Calculations on Nb$_{5}$Mo$_{3}$ intermetallic (space group Cmmm) with SevenNet-0 (machine-learned potential) yield a shear modulus (Hill average) of 24.79 GPa, a Young's modulus (Hill average) of 71.42 GPa, a Poisson's ratio (Hill average) of 0.441, a longitudinal speed of sound in a polycrystal of 5.096 km/s, a transverse speed of sound in a polycrystal of 1.661 km/s and an elastic Debye temperature of 217.3 K.